DFT results

We ran r2SCAN+SOC on the clinopyroxene ZnCaGe2O6(001) surface (10.5 Å thick) and found that its theoretical band gap is 3.19 eV.